amorphous InGaZnO4 with a low mass density of 4.75 g cm⁻³, O atom (neighbours In at 2.00 Å (which has 5 O), In at 2.07 Å (6 O), In at 2.09 Å (5 O)), pristine, quenched model 5, 1 eV broadening, energies calibrated against the measured ZnO peak; r²SCAN with half a core hole (remark: such values missed their lab check; a learned potential made the glass); onset of the O K-edge absorption (where the cross-section reaches 0.25 Mb): 531.57 eV; centroid of the O K-edge absorption (over 528 to 548 eV): 538.67 eV; peak energy of the O K-edge absorption (1st of 3 peaks): 534.3 eV; peak energy of the O K-edge absorption (2nd of 3 peaks): 536.6 eV; peak energy of the O K-edge absorption (3rd of 3 peaks): 540.1 eV